Calculated properties

Compound & Symmetry & Functional & Result \\
\hline
SrCuZn2F8 & Cmmm & DFT-r2SCAN & m$_{h}$* along b 1.5 m₀; effective mass of holes in the a direction 34 m₀ \\
Al$_{5}$As$_{3}$Se$_{3}$ & Pmm2 & DFT-r2SCAN & effective mass of holes in the a direction 0.41 m₀; hole effective mass along the c axis 4.8 m₀ \\
ordered Sr$_{0.5}$Ca$_{0.5}$CO$_{3}$ & Pmc2$_{1}$ & DFT-r2SCAN & effective mass of holes in the a direction 2.0 m₀; m$_{h}$* along b 10 m₀; hole effective mass along the c axis 18 m₀ \\
HfTi$_{2}$S$_{6}$ & P$\bar{3}$1m & r2SCAN+rVV10 & hole effective mass in the ab plane 1.1 m₀; hole effective mass along the c axis 0.29 m₀ \\
C$_{6}$H$_{9}$N$_{5}$O$_{4}$ & P$\bar{1}$ & r2SCAN+rVV10 & effective mass of holes in the a direction 1.4 m₀ \\
MgZnGeO4 & Imma & DFT-r2SCAN & effective mass of holes in the a direction 0.95 m₀; m$_{h}$* along b 4.2 m₀; hole effective mass along the c axis 6.0 m₀ \\
NaNb3O8 & Ibam & DFT-r2SCAN & hole effective mass along the c axis 0.69 m₀; m$_{h}$* along b 4.3 m₀; effective mass of holes in the a direction 14 m₀ \\
Ho3SbO3 & C2/m & DFT-r2SCAN & m$_{h}$* along b 0.11 m₀; hole effective mass m$_{h}$* at 11° to the [101] axis 2.1 m₀; hole effective mass m$_{h}$* at 3° to the [10$\bar{1}$] axis 7.0 m₀ \\
BaAg$_{2}$O$_{2}$ & I4$_{1}$/amd & DFT-r2SCAN & hole effective mass in the ab plane 1.2 m₀; hole effective mass along the c axis 3.4 m₀ \\
RaPtTeO$_{6}$ & P312 & DFT-r2SCAN & hole effective mass in the ab plane 8.9 m₀; hole effective mass along the c axis 5.7 m₀ \\
FeCrO2Cl2 & Pmm2 & r2SCAN+U+rVV10 & m$_{h}$* along b 0.50 m₀; effective mass of holes in the a direction 4.8 m₀ \\
Cs$_{2}$ZnGeTe$_{4}$ & I$\bar{4}$2m & r2SCAN+rVV10 & hole effective mass in the ab plane 0.77 m₀; hole effective mass along the c axis 0.84 m₀ \\
Tl$_{2}$CaCl$_{3}$F & Immm & r2SCAN+rVV10 & m$_{h}$* along b 0.64 m₀; effective mass of holes in the a direction 0.66 m₀; hole effective mass along the c axis 2.9 m₀ \\
Ba2SrSn2O7 & I4/mmm & DFT-r2SCAN & hole effective mass in the ab plane 5.4 m₀; hole effective mass along the c axis 4.2 m₀ \\
NbTcS$_{4}$ & Pm & r2SCAN+rVV10 & hole mass 9° off the a-axis 0.66 m₀; m$_{h}$* along b 0.88 m₀; m$_{h}$ at 9° to the (001) plane normal 1.7 m₀ \\
SrPtBr$_{6}$ & C2/c & r2SCAN+rVV10 & hole effective mass m$_{h}$* at 18° to the [10$\bar{1}$] axis 2.1 m₀; m$_{h}$* along b 4.2 m₀; hole effective mass m$_{h}$* at 13° to the [101] axis 7.6 m₀ \\
SmScSe$_{3}$ & Cmcm & DFT-r2SCAN & hole effective mass along the c axis 0.29 m₀; m$_{h}$* along b 0.94 m₀; effective mass of holes in the a direction 0.96 m₀ \\
PbB$_{5}$O$_{7}$F$_{3}$ & Cmc2$_{1}$ & DFT-r2SCAN & hole effective mass along the c axis 1.4 m₀; m$_{h}$* along b 3.4 m₀; effective mass of holes in the a direction 4.2 m₀ \\
Ba$_{2}$TeO$_{5}$ & C2 & DFT-r2SCAN & m$_{h}$ at 3° to [001] 1.5 m₀; hole effective mass at 3 degrees from the direction perpendicular to the bc plane 11 m₀ \\
Rb$_{4}$CeU$_{3}$Te$_{8}$ & R$\bar{3}$m & r2SCAN+rVV10 & hole effective mass in the ab plane 0.63 m₀ \\
RaCuCmO$_{2}$(BO$_{3}$) & P4bm & DFT-r2SCAN & hole effective mass in the ab plane 0.45 m₀ \\
Rb2MoO2F4 & Ama2 & DFT-r2SCAN & hole effective mass along the c axis 4.4 m₀ \\
In2NpBr6 & P21/c & r2SCAN+rVV10 & m$_{h}$ at 4° to the (001) plane normal 0.82 m₀; hole mass 4° off the a-axis 2.1 m₀; m$_{h}$* along b 4.3 m₀ \\
Au(H$_{5}$O$_{2}$)(NO$_{3}$)$_{4}$·H$_{2}$O & C2/c & r2SCAN+rVV10 & m$_{h}$ at 17° to the (001) plane normal 15 m₀; hole mass 17° off the a-axis 33 m₀; m$_{h}$* along b 45 m₀ \\